Task: estimate the DD-PBE0 on HSE06 geometries result for the strontium-carbon pair (SrZr–CO) in monoclinic ZrO2 (P21/c) (charge -1, spin 1/2, on the O site with 3 Zr at a mean 2.09 Å, about C1 symmetry, nucleus: Zr with 6 O at 2.04 to 2.32 Å and 1 C at 2.27 Å, 2.27 Å from the atom with the most spin) (remark: the isotropic part is numerically unsure by about 3 MHz; the isotropic part lacks core polarization).
Answer: a_iso(⁹¹Zr) 13.1 MHz